Computed values

* shorted FeCAP made of (001)-oriented Pca21 Hf$_{0.5}$Zr$_{0.5}$O$_2$ and W(110) electrodes, 8 cation planes thick, ordered alloy, bcc W strained to fit the film, abrupt single-domain model, polarization counted from cubic fluorite, with 1/2 O removed and 1/2 F added for each outermost cation at its top interface, polarized toward the top interface, at the interface that the polarization points away from: r2SCAN+rVV10 (remark: not checked against measurements) N$_{contacts}$/A for O(film)–W(electrode) 18.9 per nm², minimum d(O–W) across the interface (film O, electrode W) 2.06 Å, ⟨d⟩ of O(film)–W(electrode) contacts 2.18 Å, N$_{contacts}$/A for Zr(film)–W(electrode) 13.9 per nm², minimum d(Zr–W) across the interface (film Zr, electrode W) 2.95 Å, ⟨d⟩ of Zr(film)–W(electrode) contacts 3.41 Å